Simulation summary

Task: estimate the PBEsol result for tetragonal Zr₅Fe₄Co (space group P4/mmm, #123).
Answer: N(E) within ~0.2 eV of E_F 0.676 states/eV per atom, spin polarization near E_F 33.04 %, G_Hill 54.91 GPa, E_VRH 148.4 GPa, elastic stiffness c11 277.6 GPa and elastic stiffness c12 108.9 GPa